GGA-PBE gives SiO2 [C2] (+0.75% biaxial strain in the (001) plane) (remark: doubtful) a harmonic mean of the directional hole effective masses of 4.707 m0.
GGA-PBE predicts that cubic perovskite barium metatitanate (+1% uniaxial strain along [001]) (remark: doubtful) has a harmonic mean of the directional hole effective masses of 1.190 m0.
RPBE predicts that the scandium gallium nitride Sc2GaN3 [Immm, #71] has a harmonic mean of the directional hole effective masses of 0.434 m0.
GGA-PBEsol gives ScInGa2O6 [R3] (remark: doubtful) a harmonic mean of the directional hole effective masses of 1.918 m0.
GGA-PBEsol predicts that the scandium yttrium oxide ScYO3 [P6_3/mmc, #194] (remark: doubtful) has a harmonic mean of the directional hole effective masses of 2.169 m0.
r²SCAN gives TiSiC2 [P3m1, #156] a harmonic mean of the directional hole effective masses of 0.652 m0.
GGA-PBEsol predicts that the scandium indium gallium oxide ScIn2GaO6 [P-6m2, #187] (remark: doubtful) has a harmonic mean of the directional hole effective masses of 1.727 m0.
GGA-PBE predicts that PbCd4Se5 [Imm2] (-0.75% biaxial strain in the (010) plane) has a harmonic mean of the directional hole effective masses of 2.316 m0, a ΔE vs. the undeformed cell of 0.663 meV per atom and a mean biaxial stress (tension positive) of -0.356 GPa.
LDA gives 4H-zinc monosulfide a harmonic mean of the directional hole effective masses of 0.399 m0. Experimentally, ZnS (phase not stated) has a hole mass of 0.59 m_e.
LDA gives the magnesium cadmium zinc oxide MgCdZn2O4 [P3m1, #156] (-1% biaxial strain in the (0001) plane) (remark: doubtful: the gap is so narrow that the bands may be inverted) a harmonic mean of the directional hole effective masses of 0.366 m0.
RPBE predicts that Ga6P2AsSb3 [Pmm2, #25] (remark: doubtful: the gap is so narrow that the bands may be inverted) has a harmonic mean of the directional hole effective masses of 0.072 m0.
GGA-PBE predicts that the indium gallium aluminum phosphide In2GaAl3P6 [Cm, #8] has a harmonic mean of the directional hole effective masses of 0.264 m0.
GGA-PBEsol predicts that the magnesium zinc oxide Mg4Zn3O7 [R-3m, #166] (+2.25% uniaxial strain along [0001], other dimensions held) has a harmonic mean of the directional hole effective masses of 1.102 m0, a ΔE vs. the undeformed cell of 4.510 meV per atom and a uniaxial tensile stress (negative in compression) of 7.065 GPa.
GGA-PBE gives ordered AlAs0.5Sb0.5 [F-43m, #216] (-0.5% biaxial strain in the (001) plane) a harmonic mean of the directional hole effective masses of 0.194 m0.
GGA-PBEsol gives BST 50/50 [I4mm, #107] (+1.8% shear strain between [100] and [001]) (remark: doubtful: the cells may differ in a second way, such as a distortion that only some of them made, so their differences needn't come from the stated change) a harmonic mean of the directional hole effective masses of 1.182 m0, a ΔE vs. the undeformed cell of 1.029 meV per atom and a tangential stress of 1.815 GPa.
r²SCAN gives ordered AlP0.8As0.2 [I-4, #82] (-2% biaxial strain in the (001) plane) a harmonic mean of the directional hole effective masses of 0.350 m0, a ΔE vs. the undeformed cell of 7.501 meV per atom and a mean biaxial stress (tension positive) of -2.862 GPa.